Computed values

| compound | symmetry | case | functional | remark | result |
|---|---|---|---|---|---|
| PbSnSeTe | P4mm | - | WC | doubtful: it includes the strain energy of another functional's geometry | formation energy -0.4 eV/atom |
| gray arsenic | No. 166 | uniaxial strain ε = +2% along [1-100] | DFT-LDA | - | lowest zone-center optical phonon frequency (negative if imaginary) 140.9 1/cm |
| ordered Co3Al0.5Ga0.5Si2 | No. 191 | - | HISS | doubtful | average volume per atom 13 Å3/atom |
| Pd4AgCuAl2 | R-3m | - | PET-OMat-S (machine-learned potential) | - | formation energy -0.6 eV/atom |